Simulation summary

Cu6ZnSn [Cmcm]
functional: r²SCAN
total magnetic moment per atom: 0.00 Bohr magnetons per atom

CuZn2O3 [Pm, No. 6]
functional: r²SCAN
average volume per atom: 11.4 Å3/atom

AsTe3 [Ia-3d, No. 230]
functional: r²SCAN+rVV10
total magnetic moment per atom: 0.00 Bohr magnetons per atom

CaPb(CO3)2 [P2_1/c, No. 14]
functional: r²SCAN
theoretical density: 4.64 g/cc
cohesive energy: 5.68 eV per atom

LiAgF4 [C2/c]
functional: r²SCAN
energy cost of F2 loss: 2.03 eV per molecule
first-step weight loss due to F2 release: 10 %

CoNi2Zn2P2S2 [R-3m, No. 166]
functional: r²SCAN+rVV10
remark: the magnetic order is undecided
maximum local moment m_max: 1.05 Bohr magnetons
magnetisation μ0M: 0.12 T
absolute DOS spin polarization at EF: 4 %
magnetic energy difference ΔE = E_other − EFM (lowest-energy other order): 0.0 meV per magnetic atom

HfTi6Mn8Al [Pm-3m, No. 221], (110) surface
functional: r²SCAN
E_surf: 1.71 J/m²

Na2Mn3SiO6 [P31m, No. 157]
functional: r²SCAN+U
theoretical density: 3.57 g/cc
decomposition energy ΔEd (compound minus competing phases): 21 meV atom⁻¹

CaCuBi [P6_3/mmc, No. 194], compare: mixture
functional: LDA against the same mixture relaxed again
E(compound) − E(competing-phase mixture) in DFT-LDA: 49 meV atom⁻¹

CsMoO3F [P4bm], (100) surface
functional: r²SCAN+rVV10
E_surf: 0.62 J/m²

Mg3Co2Ru [P-3m1, No. 164], spin-unpolarized
functional: r²SCAN
enthalpy of formation: 0.37 eV per atom

BaPbCr2O5 [P4/mmm, No. 123]
functional: r²SCAN+U
theoretical density: 7.10 g/cc
decomposition energy ΔEd (compound minus competing phases): 238 meV atom⁻¹
DOS(EF): 0.06 per eV per atom

Ni3Cr2O6 [C2/m, No. 12]
functional: r²SCAN+U
average volume per atom: 9.7 Å3/atom

Nd(CN2)F [P-6m2, No. 187]
functional: r²SCANh
remark: 4f levels left out
calculated bandgap energy: 3.63 eV

Fe2PdSb6 [P21212]
functional: r²SCAN+rVV10
average volume per atom: 21.3 Å3/atom

FeRh3Bi12 [R-3, No. 148]
functional: r²SCAN+rVV10
compression modulus: 71 GPa